Computed values

- hydroxylated α-cristobalite SiO2(101) (single silanols, 4.9 OH/nm²), band of the Si-O stretch of O bonded to Hf and Si (mixed with the Hf-O stretch of O bonded to Hf and Si; motion of the slab's own bonds; one mode per cell) at the reacting site after the step O-Hf(C5H5)(OH)2* + H2O → O-Hf(OH)3* + CpH (earlier: HfCp(NMe2)3 binds at O-H and loses NMe2 as HNMe2, then H2O replaces the grafted group's NMe2 with OH, releasing HNMe2 (twice)), 1.6 nm² cell: r²SCAN+rVV10 (remark: such values missed their lab check in r2SCAN+rVV10; the product may have lower forms) harmonic wavenumber 1060 cm-1, harmonic wavenumber with D in place of H 1067 cm-1